Hf2O8TiZr (space group C222, #21) / PBEsol / lattice constant a: 5.557 Å / lattice constant b: 10.35 Å / lattice constant c: 5.566 Å
Hf6O (space group P-31c, #163), phosphorus substitutional on oxygen, 1 out of 6 / r2SCAN+rVV10 (remark: doubtful: it includes the strain energy of another functional's geometry) / substitution energy: 4.26 eV